Calculated properties

At the optB88-vdW on rev-vdW-DF2 geometries level, an ordered monolayer of the amine C10H6F17N (R-NH2 → RNH2*, R = 1H,1H,2H,2H-perfluorodecyl) on bare α-Al2O3(0001) (3.41 molecules per nm², 2 per cell) (remark: this kind of calculation missed its lab check; such changes were mostly too negative) shows a change in work function on coating (the step in the vacuum level, with no band bending) of -1.09 eV. At the BEEF-vdW on rev-vdW-DF2 geometries level, an ordered monolayer of the phosphonic acid C12H24F3O3P (R-PO(OH)2 → RPO3H* + ½ H2, R = 12,12,12-trifluorododecyl) on pristine Cu(111) (molecular coverage 3.04 nm⁻², 1 per periodic cell) (remark: this kind of calculation missed its lab check; such changes were mostly too negative) shows a change in work function on coating of -0.20 eV. At the rev-vdW-DF2 level, an ordered monolayer of the sulfonic acid C18H38O3S (R-SO3H → RSO3* + H*, R = octadecyl, H* on a surface anion) on bare monoclinic HfO2(-111) (2.29 molecules per nm², 1 per cell) (remark: this kind of calculation missed its lab check; such changes were mostly too negative) shows a change in work function on coating (the step in the vacuum level, with no band bending) of -1.31 eV. At the r2SCAN+rVV10 on rev-vdW-DF2 geometries level, an ordered monolayer of the sulfonic acid C4H10O3S (R-SO3H → RSO3* + ½ H2, R = butyl) on pristine W(110) (molecular coverage 3.54 nm⁻², 1 per periodic cell) (remark: this kind of calculation missed its lab check; such changes were mostly too negative) shows a change in work function on coating of -3.17 eV.